Formula; Space group; Theory; Result
V3SBr7; Cm; r2SCAN+U+rVV10; "V–S nearest-neighbor distance 2.34 Å; V–Br nearest-neighbor distance 2.52 Å"
C10H13NO3; P-1; r2SCAN+rVV10; "H–O nearest-neighbor distance 0.98 Å; C–H nearest-neighbor distance 1.08 Å; O–N nearest-neighbor distance 1.32 Å; C–N nearest-neighbor distance 1.33 Å; NN C–C separation 1.38 Å"
C8H14N2O7S2; P2/c; r2SCAN+rVV10; "mean Bader atomic volume of carbon 7.6 Å^3; mean Bader atomic volume of hydrogen 4.9 Å^3; mean Bader atomic volume of oxygen 16.6 Å^3; mean Bader atomic volume of nitrogen 14.0 Å^3; mean Bader atomic volume of sulfur 24.9 Å^3"
Ca2Pd; I4/mcm; r2SCAN meta-GGA; maximum ρλ over the transport axes 23.9 ×10⁻¹⁶ Ω m²
Ba2Ag3ZnIn4; P-4m2; r2SCAN meta-GGA; "imaginary part of the dielectric constant due to interband transitions at 3 eV 6.8; imaginary part of the dielectric constant due to interband transitions at 5 eV 4.6"
Ti2RhPtGa2; P-6m2; r2SCAN meta-GGA; density of states at the Fermi energy 0.62 per eV per atom
NiPd2O2(SeO4); C2/c; r2SCAN+U; "mean Bader atomic volume of nickel 8.9 Å^3; mean Bader atomic volume of palladium 12.4 Å^3; mean Bader atomic volume of selenium 13.2 Å^3; mean Bader atomic volume of oxygen 11.1 Å^3"
BaSrPdF6; Aea2; r2SCAN meta-GGA; "electron effective mass m_n* (density of states) 27 m0; effective density of states in the conduction band at 300 K 3.5e+21 per cm³; gap to the next-higher conduction band 0.00 eV; hole mass 25 m0; effective hole mass for density of states calculations 27 m0; valence-band effective DOS at 300 K 3.6e+21 per cm³"
TlPu2F8; C2/m; r2SCAN meta-GGA; "μ_0M_s 0.61 T; spin polarization at the Fermi level 100 %"
RbTlNpBr6; P-31c; r2SCAN+U; "number of 4p electrons per rubidium atom in filled states 6.0; band center ε_4p − E_VBM of occupied Rb states -9.31 eV; number of 6s electrons per thallium atom in filled states 2.0; band center ε_6s − E_VBM of occupied Tl states -3.38 eV; number of 6p electrons per thallium atom in filled states 0.7; number of 6d electrons per neptunium atom in filled states 2.2"
Bi6NpO12; R-3; r2SCAN meta-GGA; "E_hull 0.0 meV per atom; cohesive energy 4.44 eV/atom; ρ_calc 9.04 g/cm3; formation energy per atom including spin-orbit coupling -1.563 eV/atom"
AgInF4; Cmmm; HSE06 hybrid DFT; "calculated direct gap E_g^dir 2.92 eV; calculated band gap including spin-orbit coupling 2.87 eV"